Simulation summary

compound & symmetry & case & functional & remark & result \\
\hline
PdIn & Pm-3m & +1.5% uniaxial strain along [111] & LDA+SOC & - & softest optical mode frequency at q = 0 (negative if unstable) 136.0 cm-1 \\
Ga3AlN3Sb & P3m1 & - & r2SCAN meta-GGA & - & crystal density 5.423 g cm⁻³; mean nearest-neighbor separation 2.022 Å; lattice parameter a 3.158 Å; unit-cell parameter c 14.18 Å; mean distance d_avg of the 4 nearest atoms from the Sb site 3.041 Å \\
Ca4N2HCl & R-3m & - & HSE06 hybrid DFT & - & calculated minimum direct band gap 3.274 eV; Hill shear modulus 40.32 GPa; modulus of elasticity (Hill average) 98.18 GPa; second-order elastic constant C11 138.8 GPa; second-order elastic constant C12 36.63 GPa; second-order elastic constant C13 23.06 GPa \\
LuYO3 & P21/m & - & DFT (PBEsol) & - & softest optical mode frequency at q = 0 (negative if unstable) 105.9 cm-1; ε_∞ (isotropic average) 3.850; direction-averaged n(0) 1.962 \\
NaKSe & R-3m & - & mTASK & doubtful & reciprocal of the direction-averaged inverse hole effective mass 3.474 m_0 \\
GdSnC & P4/nmm & on the lattice of GdSnO & r2SCAN meta-GGA & - & calculated band gap E_g 0.0 eV \\
In5GaS8 & I-4 & at 6 GPa & r2SCAN meta-GGA & - & atomic volume 20 A^3/atom \\
InAl5As3P3 & P3m1 & - & DFT (PBEsol) & doubtful & ε_∞ (isotropic average) 9.453; isotropic average of the lattice thermal conductivity tensor at room temperature 18.02 W/(m K); in-plane (⊥ c) lattice thermal conductivity at room temperature 23.22 W/(m K); κ_L along the c axis at room temperature 7.637 W/(m K); mean κ_lat of the monoisotopic crystal at room temperature 18.03 W/(m K); direction-averaged n(0) 3.075 \\